* non-crystalline SiO2 carrying 4.1 OH per nm² of surface, surface O atom (bonded to Si, and to Si of the adsorbate; 0.4 Å below the adsorbate-free surface's top heavy atom) beside the adsorbed product of the step O-H* + SiHMe(OEt)2 → O-SiHMe(OEt)* + EtOH, θ = 0.69 nm⁻²: r²SCAN+rVV10 (remark: one small patch, and a learned potential made the glass; the surface is metastable, as it has a lower form; the product may have lower forms) bond length O-Si 1.61 Å, bond length O-Si (to the adsorbate) 1.64 Å